Compound	Symmetry	Case	Functional	Remark	Result
vitreous GeSe2	-	one He atom, at one cell's lowest site, centred 3.54 Å from the nearest atom of the undisturbed glass, closest contact He to Se 3.54 Å	rev-vdW-DF2 on r²SCAN+rVV10 geometries	not checked against measurements; a learned potential made the glass	solution energy (from the free gas, negative if bound) -0.05 eV
reaction Ir(Cp)* → Ir(cyclo[CCHCHCHCH])* + H* on Ir(211)	-	-	harmonic transition-state theory on r²SCAN+rVV10//rev-vdW-DF2	the same calculation in rev-vdW-DF2 missed its lab check on barriers; an adsorbate's ring lies on the surface, and has nearly left its metal	log10 of the backward rate constant in s⁻¹ (300 °C, per site at unit coverages) 5.0
wolfram (W)	Im-3m	randomly distributed substitutional Cl on W sites, 6.0 per 100 lattice sites	DFT-PBEsol	many defects may have changed form on relaxing	density of states at the Fermi level 0.46 states/(eV atom)
Si(110), with one H on each top Si atom, then modified (added HCl: 3.2 per nm²)	-	recoil ejection of Cl from the surface, kick along the outward normal to the Cl atom, which has 1 Cl-Si bond to the surface and is outermost, 1.25 nm² cell at 0 K, one trajectory after a recoil of 5.304 eV	r²SCAN molecular dynamics	-	angle of its flight from the normal (as the Cl2(SiH) comes clear) 19 degrees; kinetic energy of its lateral motion (as the Cl2(SiH) comes clear) 0.01 eV; kinetic energy of its rotation and vibration (as the Cl2(SiH) comes clear) 1.00 eV; kinetic energy of the slab (as the Cl2(SiH) comes clear) 0.54 eV; largest displacement in the slab (as the Cl2(SiH) comes clear) 1.74 Å
monoclinic HfO2	P21/c	S on O's site next to Sr on Hf's site, charge -1, spin 1/2, on the O site with 3 Hf at a mean 2.08 Å, about C1 symmetry, nucleus: S with 2 O at 2.33 to 2.56 Å, 3 Hf at 2.44 to 2.73 Å and 1 Sr at 2.92 Å, part of the defect and with the most spin	DD-PBE0 on HSE06 geometries	this charge is never the stable one; the isotropic part lacks core polarization	isotropic ³³S hyperfine coupling a 28.1 MHz; axial ³³S hyperfine coupling b (A∥ = a + 2b) 61.2 MHz
SiH3Cl adsorbed on Si-terminated MnP-type RhSi(011) (axes b < a < c) precovered with 4.4 CH2CHCH2 per nm²	-	1.58 nm² cell	RPBE//rev-vdW-DF2	the same calculation in rev-vdW-DF2 missed its lab check on clean surfaces; an adsorbed state may be short-lived; it binds differently on the clean surface	change in adsorption energy from the clean surface (positive if weaker) 0.04 eV
the reaction CH3CH2OH* → CH3CHOH* + H* on Ru(0001) precovered with 1.3 cod per nm²	-	1.59 nm² cell, cod: 1,5-cyclooctadiene	harmonic transition-state theory on RPBE//rev-vdW-DF2	the reactant is unbound in this method, so this means little	log10 of the forward rate constant in s⁻¹ (200 °C) 3.7; log10 of the forward rate constant in s⁻¹ (300 °C) 5.2; log10 of the forward rate constant in s⁻¹ (400 °C) 6.3
hafnium zirconate (HfZrO4)	Pc	yttrium replacing hafnium, polar orthorhombic phase, Hf and Zr in alternate (001) planes, charge 0, spin 1/2, about C1 symmetry, nucleus: Zr with 7 O at 2.05 to 2.23 Å, 3.16 Å from the atom with the most spin	r²SCAN on HSE06 geometries	a lower, rearranged state exists; the defect's images may have set the spin's place; the isotropic part is numerically unsure by about 3 MHz; the isotropic part lacks core polarization; in a test radical the isotropic part was over 25% off the all-electron value	isotropic ⁹¹Zr hyperfine coupling a 3.28 MHz
tetragonal barium metatitanate	-	platinum replacing barium	r²SCAN with HSE06 band edges	the perfect host is probably unstable at 0 K; spin-orbit coupling matters here, and is left out; less sure for a partly filled d or f shell; the host's gap is unsure	transition level above valence band (+5/+1) 0.93 eV; transition level below conduction band (+5/+1) 2.38 eV; transition level above valence band (+1/0) 1.40 eV; transition level below conduction band (+1/0) 1.91 eV
MoCl4(ads) → MoCl3(ads) + Cl(ads) on Mo(321) at a CH3 precoverage of 7.2 nm⁻²	-	1.11 nm² cell	rev-vdW-DF2	this method missed its lab check on clean surfaces' barriers; the layer rearranges into a higher form than its reference, and a lower one may exist; an adsorbed state may be short-lived; the saddle has no imaginary mode on a rigid slab; the search may have missed a lower arrangement of the layer	activation barrier from the adsorbed reactant 0.33 eV
H2O2(ads) → OOH(ads) + H(ads) on Rh(111) at a CO precoverage of 9.9 nm⁻²	-	1.01 nm² cell	r²SCAN+rVV10//rev-vdW-DF2	the same calculation in rev-vdW-DF2 missed its lab check on clean surfaces' barriers; an adsorbed state may be short-lived; the slab's lower magnetic state isn't used	reverse activation barrier from the separately adsorbed products 0.70 eV
zinc-blende gallium monoarsenide	-	pair made of an arsenic vacancy defect and nitrogen replacing arsenic, net spin 1 μB at charge 0 and 0 μB at charge -1, in a metastable form at charge 0	HISS	one charge is never the lowest (negative U); such values missed their lab check	relaxation energy (charge 0, from the geometry of charge -1) 0.78 eV; relaxation energy (charge -1, from the geometry of charge 0) 0.56 eV